Computed values

Task: estimate the LAK on r2SCAN geometries result for an O atom (bonded to 2 In and 2 Zn at 1.96 to 2.25 Å) in amorphous InGaZnO₄ (no defects, quench #8) (remark: such values missed their lab check; a learned potential made the glass).
Answer: quadrupole coupling C_Q of ¹⁷O 1.21 MHz